Computed values

Compound & Symmetry & Method & Mixing enthalpy with respect to F-43m NbCoSi and F-43m TaCoSi [meV/atom] \\
\hline
ordered Ta$_{0.5}$Nb$_{0.5}$CoSi & P-4m2 & DFT (LDA) & -0.291 \\